Calculated properties

Crystal & Case & Theory & Remark & Quadrupole coupling C_Q of ⁶⁷Zn [MHz] \\
\hline
InGaZnO$_{4}$ (amorphous, low density, 4.75 g/cm³) & Zn atom (bonded to 4 O at 1.88 to 2.05 Å), sample 4, generated by quenching, no defect introduced & HSE06 on r2SCAN geometries & such values missed their lab check; a learned potential made the glass & -17.0 \\